First-principles data

butanal adsorbed on Si(100)-(2×1), with one Cl on each dimer atom (0.85 intact molecules per nm²) was studied in r²SCAN+rVV10 (remark: at best metastable, as a reacted form is lower in r2SCAN+rVV10), where its surface preparation energy (distortion to the adsorption geometry) equals 0.00 eV, its ΔE_def of the adsorbate equals 0.00 eV, its interaction energy between the deformed adsorbate and the deformed surface equals -0.31 eV and its nonlocal correlation contribution to the adsorption energy (dispersion) equals -0.20 eV.
SiH4 adsorbed on GaN(0001), F-terminated at θ = 3/4 with respect to top Ga (0.95 intact molecules per nm²) was studied in r²SCAN+rVV10 (remark: the slab has an unscreened polarization field; at best metastable, as a reacted form is lower in r2SCAN+rVV10; a bond of the surface opens), where its surface preparation energy (distortion to the adsorption geometry) equals 0.29 eV, its ΔE_def of the adsorbate equals 0.11 eV, its interaction energy between the deformed adsorbate and the deformed surface equals -1.17 eV, its nonlocal correlation contribution to the adsorption energy (dispersion) equals -0.19 eV, its ZPE change on adsorption equals 0.07 eV and its highest harmonic wavenumber of the adsorbate equals 2308 cm⁻¹.
Within r²SCAN+rVV10, PH3 adsorbed on TiN(111), with a full layer of NH in the places of the next N (coverage 1.08 per nm², intact) (remark: an idealized termination) is found to have a surface preparation energy (distortion to the adsorption geometry) of 0.01 eV, a ΔE_def of the adsorbate of 0.00 eV, an interaction energy between the deformed adsorbate and the deformed surface of -0.22 eV, a nonlocal correlation contribution to the adsorption energy (dispersion) of -0.14 eV, a ZPE change on adsorption of 0.03 eV and a highest harmonic wavenumber of the adsorbate of 2394 cm⁻¹.
Within r²SCAN+rVV10, trifluoroacetylacetone (enol) adsorbed on α-cristobalite SiO2(101) with 4.9 single silanols per nm² (0.61 intact molecules per nm²) is found to have a surface preparation energy (distortion to the adsorption geometry) of 0.17 eV, a ΔE_def of the adsorbate of 0.04 eV, an interaction energy between the deformed adsorbate and the deformed surface of -1.12 eV and a nonlocal correlation contribution to the adsorption energy (dispersion) of -0.38 eV.
Within r²SCAN+rVV10, acetic acid adsorbed on amorphous Al2O3 with 7.2 OH per nm² (0.90 intact molecules per nm²) (remark: one small patch, and a learned potential made the glass; the surface is metastable, as it has a lower form) is found to have a surface preparation energy (distortion to the adsorption geometry) of 0.88 eV, a ΔE_def of the adsorbate of 0.46 eV, an interaction energy between the deformed adsorbate and the deformed surface of -2.77 eV and a nonlocal correlation contribution to the adsorption energy (dispersion) of -0.22 eV.
Within r²SCAN+rVV10, CF2 on the fluorinated (111) surface of bixbyite Y2O3 carrying 3.1 bridging F atoms per nm² (0.52 intact molecules per nm²) (remark: at best metastable, as a reacted form is lower in r2SCAN+rVV10) is found to have a surface preparation energy (distortion to the adsorption geometry) of 0.82 eV, a ΔE_def of the adsorbate of 0.93 eV, an interaction energy between the deformed adsorbate and the deformed surface of -4.11 eV, a nonlocal correlation contribution to the adsorption energy (dispersion) of -0.21 eV, a ZPE change on adsorption of 0.07 eV and a highest harmonic wavenumber of the adsorbate of 1124 cm⁻¹.
Within r²SCAN+rVV10, acetylacetone (enol) adsorbed on bare rutile TiO2(110) (coverage 0.87 per nm², intact) (remark: at best metastable, as a reacted form is lower in r2SCAN+rVV10) is found to have a surface preparation energy (distortion to the adsorption geometry) of 0.32 eV, a ΔE_def of the adsorbate of 0.11 eV, an interaction energy between the deformed adsorbate and the deformed surface of -2.14 eV and a nonlocal correlation contribution to the adsorption energy (dispersion) of -0.55 eV.
Within r²SCAN+rVV10, acetic acid adsorbed on θ-TaN(0001), with a full layer of NH in the places of the next N (coverage 1.12 per nm², intact) (remark: an idealized termination) is found to have a surface preparation energy (distortion to the adsorption geometry) of 0.11 eV, a ΔE_def of the adsorbate of 0.03 eV, an interaction energy between the deformed adsorbate and the deformed surface of -0.68 eV and a nonlocal correlation contribution to the adsorption energy (dispersion) of -0.21 eV.